DFT results

In the lab, Al2O3 (corundum, R-3c) shows a size of the birefringence of 0.0082 (at 589 nm). In the lab, Al2O3 (phase not stated) shows an electronic permittivity of 3.1 (from n squared) and a refractive index of 1.761 (at 589 nm). PBEsol gives Al₂O₃ (space group R3̄, no. 148) a softest optical mode frequency at q = 0 (negative if unstable) of 275.5 1/cm, an ε_∞ (isotropic average) of 3.176, a static refractive index n(0) averaged over directions of 1.782 and a birefringence (n_e − n_o) of -0.042.
PBEsol predicts that CdSn₄Se₅ (space group I4/m, no. 87) has a softest optical mode frequency at q = 0 (negative if unstable) of 18.89 1/cm.
PBEsol predicts that ZnHfN₂ (space group I4₁/amd, no. 141) has a softest optical mode frequency at q = 0 (negative if unstable) of -85.88 1/cm, an ε_∞ (isotropic average) of 9.579 and a static refractive index n(0) averaged over directions of 3.095.
rVV10 gives W₃MoS₂Se₆ (space group P3m1, no. 156) ((0001) biaxial strain, ε_∥ = +1.5%, ε_⊥ = 0) a softest optical mode frequency at q = 0 (negative if unstable) of 14.34 1/cm.
HSE06 predicts that VSi2 (space group P6222) (on the lattice of HfSi2) has a softest optical mode frequency at q = 0 (negative if unstable) of 96.90 1/cm.
PBEsol predicts that HfCuSn (space group F4̄3m, no. 216) has a softest optical mode frequency at q = 0 (negative if unstable) of 158.7 1/cm, a λ_e-ph of 0.368 and a mean free path of electrons at 300 K of 5.803 nm.
HSE06 predicts that LiInTe₂ (space group P3̄m1, no. 164) (ε_[112̄0] = -1.5%, uniaxial) has a softest optical mode frequency at q = 0 (negative if unstable) of 82.93 1/cm.
PBEsol predicts that BeMgSn₂As₄ (space group I4̄2m, no. 121) has a softest optical mode frequency at q = 0 (negative if unstable) of 67.58 1/cm.